At the r²SCAN level, orthorhombic SrYGe3 (space group Cmcm) shows an average net Bader charge per Sr atom of 1.38 e, an average net Bader charge per Y atom of 1.61 e and an average net Bader charge per Ge atom of -1.00 e.